Computed values

- cesium yttrium lutetium sulfide (Cs2YLuS4) (P-3m1), on the lattice of Cs2LaLuS4: hybrid DFT (HSE06) calculated band gap 3.26 eV
- SnSi4C5 (Imm2): hybrid DFT (HSE06) calculated band gap 1.69 eV
- calcium copper aluminum silicide (Ca3CuAl3Si2) (P-62m): hybrid DFT (HSE06) calculated band gap 0.00 eV
- zirconium niobium gallium antimonide (ZrNbGa2Sb2) (P4mm): PBEsol+DMFT calculated band gap 0.00 eV
- intermetallic CaLaAuNi (Amm2): PBEsol+DMFT calculated band gap 0.00 eV
- MgSnO2 (I4mm), -0.5% biaxial strain in the (100) plane: B3LYP calculated band gap 3.40 eV
- hexagonal cadmium selenide, at 1 GPa: DFT-LDA calculated band gap 0.36 eV; vs observed: CdSe (P63mc) at ambient pressure: band gap = 1.7 eV (300 K)
- CuAu-ordered GaAlAs2: DFT-LDA calculated band gap 0.87 eV
- radium gallium hydride (RaGa2H6) (R3m): RS-DDH+SOC calculated band gap 4.23 eV
- NaIn3P2Se2 (P-4m2): DFT-LDA calculated band gap 0.67 eV
- TaZr3CN3 (Pmm2), on the lattice of HfZr3CN3: HSE03 calculated band gap 0.00 eV
- intermetallic Ni3Zn3Ga (R-3m): hybrid DFT (HSE06) calculated band gap 0.00 eV
- Cs3RbH4Se4 (P1): DD-RSH-CAM calculated band gap 5.27 eV
- indium aluminum phosphide (InAl4P5) (Imm2), +4.5% shear strain between [100] and [001]: DFT (r2SCAN) calculated band gap 1.64 eV
- barium tantalum oxide (Ba3Ta2O8) (R-3m): HISS calculated band gap 6.85 eV
- potassium hydride (P63/mmc): hybrid DFT (HSE06) calculated band gap 4.15 eV
- NiAs-type PtSn, +1.6% biaxial strain in the (11-20) plane, other dimensions held: DFT (r2SCAN) calculated band gap 0.00 eV; vs observed: unstrained PtSn (B8_1, P63/mmc): band gap = 0 eV (a metal, no gap)
- Sr9Te2Se (C2/m), on the lattice of Ba9Te2Se: AM05 calculated band gap 0.00 eV
- potassium cadmium zirconium oxide (K2CdZrO4) (I-4): hybrid DFT (HSE06) calculated band gap 4.17 eV
- Ruddlesden-Popper K3Zn2F7: PBE0 calculated band gap 7.38 eV
- tungsten tin oxide (WSnO4) (Pnna), +1.5% biaxial strain in the (100) plane: DD-RSH-CAM (remark: doubtful: the cell may not be fully relaxed) calculated band gap 2.85 eV; vs observed: unstrained WSnO4 (α, Pnna): band gap = 1.7 eV (approximate)
- KTlCu4Nb2S8 (Pm), +1% biaxial strain in the (100) plane: DFT (PBEsol) calculated band gap 1.49 eV
- intermetallic SrPtAuIn (R3m): hybrid DFT (HSE06) calculated band gap 0.00 eV
- dihafnium sulfide (P-3m1): DFT-LDA calculated band gap 0.00 eV
- Ga2AlB2N5 (Imm2), at 2 GPa: hybrid DFT (HSE06) calculated band gap 4.21 eV
- cadmium zinc oxide (Cd2Zn3O5) (R-3m): hybrid DFT (HSE06) calculated band gap 1.63 eV; vs observed: Cd0.4Zn0.6O (alloy, wurtzite, P63mc): optical gap = 2.95 eV (direct, electrodeposited polycrystalline film, optical transmission)
- intermetallic Mo3IrRuAl3 (P3m1): sX-LDA calculated band gap 0.00 eV
- intermetallic NiRh3Zr8 (P422): hybrid DFT (HSE06) calculated band gap 0.00 eV
- B2 RhAl (Pm-3m), -3% biaxial strain in the (110) plane: DFT (r2SCAN) calculated band gap 0.00 eV
- Ba3STe2 (I4/mmm): PBEsol+D3 calculated band gap 1.47 eV
- trigonal silver fulminate (AgNCO): hybrid DFT (HSE06) calculated band gap 4.22 eV
- intermetallic ZnCu7 (Fm-3m): DFT (PBEsol) calculated band gap 0.00 eV